Task: estimate the r2SCAN+rVV10 result for NaPO3NH3 (R-3).
Answer: volume 9.6 Å³ per atom

Q: What does r2SCAN meta-GGA give for MgZr2Ta3C6 (C2/m)?
A: The density is 9.68 g/cm³, the energy above competing phases is 73 meV/atom and the cohesive energy is 7.50 eV/atom.